Simulation summary

Calculations on tetragonal Ti5WIr4 (No. 123) with DFT-r2SCAN yield a near-Fermi-level density of states (DOS, window half-width ≈ 0.2 eV) of 0.902 states/eV per atom.